Formula & System & Functional & Remark & Result \\
\hline
free pair of neutral zirconium and niobium atoms & lowest-lying state found, rV(r)/(Z_1Z_2) in atomic units & scalar-relativistic r2SCAN & not checked against measurements & screening function Φ(R = 0.3 Å) 0.127; screening function Φ(R = 0.35 Å) 0.0997; screening function Φ(R = 0.4 Å) 0.0810; screening function Φ(R = 0.45 Å) 0.0647; screening function Φ(R = 0.5 Å) 0.0513; screening function Φ(R = 0.6 Å) 0.0341 \\
bare ruthenium(0001) & reaction [C2H3O2]* + RuCpEt(CO)2 → [C2H3O2]Ru(C5H5)Et(CO)* + CO (RuCpEt(CO)2 = dicarbonyl(cyclopentadienyl)(ethyl)ruthenium) at a full inhibitor layer of acetic acid (bound by AcOH → C2H3O2* + ½ H2; 7.6 per nm²), 1.57 nm² surface unit cell & r2SCAN+rVV10 & an unconfirmed saddle & Bader net atomic charge of the reacting O at the saddle point -1.24 e; Bader net atomic charge of the reacting Ru at the saddle point 0.85 e; Bader net atomic charge of the reacting C at the saddle point 1.12 e \\
amorphous InGaZnO$_4$ generated with a cooling rate of 270 K/ps & O atom (bonded to 1 In and 2 Ga; 3.43 Å from the defect) at an O vacancy (charge 0; the missing O was bonded to 1 In and 2 Ga; nearest metals Ga at 1.7 Å, In at 2.0 Å, Ga at 2.1 Å, Ga at 3.0 Å and Zn at 3.3 Å) & r2SCAN meta-GGA & not checked against measurements; a learned potential made the glass; with the core hole its sign may differ & initial-state contribution to the O 1s binding energy shift from the average over O atoms in the defect-free film 0.21 eV; O 1s binding energy shift without final-state effects, relative to the same atom in the absence of the defect -0.14 eV \\
a-InGaZnO (In:Ga:Zn = 1:3:2) & O atom (bonded to 1 In and 3 Zn; 3.56 Å from the defect) at interstitial H (charge -1; as a hydroxyl; nearest metals Ga at 2.4 Å, Zn at 2.5 Å, In at 3.1 Å, Ga at 3.4 Å and Zn at 3.7 Å) & LAK on r2SCAN geometries & such values missed their lab check; a learned potential made the glass; it may ionize in a larger cell; metals trap two of the electrons, and in HSE06 such forms are almost never as stable as charge +1 & ¹⁷O C_Q -2.55 MHz \\
gas-phase reaction Ti(CF3)Cl3 → TiCl3 + CF3 & - & CCSD(T)//PBE0-D3(BJ) & - & bond dissociation energy at 298 K (as an enthalpy) 199.5 kJ mol⁻¹ \\
silicon dangling bond (three oxygen neighbors) with added chlorine near the interface between SiO$_2$ and the polar faces of 4H-SiC & 4.6 Å into a-SiO$_2$ from interface 1, SiO$_2$/4H-SiC(0001) (Si face) & HISS & one site in one model; the site was built around H, so may be tight; a lower structure may be missing; not checked against measurements & ΔE$_{rxn}$ of passivation by atom exchange with molecular Cl$_2$ (< 0 if exothermic, mid-gap Fermi level in 4H-SiC) -2.92 eV; passivation reaction energy (negative if exothermic) from HCl, releasing 1/2 H2 (Fermi level at mid-gap of 4H-SiC) -1.90 eV \\
InGaZnO4 (R3m) with Lu on 6.25% of the Zn sites (7.7×10²⁰ cm⁻³) & crystal with Ga and Zn in separate layers, periodic array of neutral dopants, at the undoped r2SCAN lattice, no spin-orbit coupling & r2SCAN meta-GGA & the same calculation in HSE06 missed its lab check & Fermi energy referenced to the VBM 2.805 eV; shift of the absorption edge to higher energy 1.064 eV; optical effective mass of the conduction electrons 0.393 m₀; bare free-carrier plasmon energy 1.64 eV \\
amorphous Ga2O3 & O atom (bonded to 3 Ga; 3.56 Å from the defect) at an O vacancy holding two H (charge +2; as one H on metal and a hydroxyl; the missing O was bonded to 3 Ga; nearest metals Ga at 1.8 Å, Ga at 1.9 Å, Ga at 2.2 Å, Ga at 2.8 Å and Ga at 2.9 Å) & LAK on r2SCAN geometries & such values missed their lab check; a learned potential made the glass & ¹⁷O C_Q 5.60 MHz \\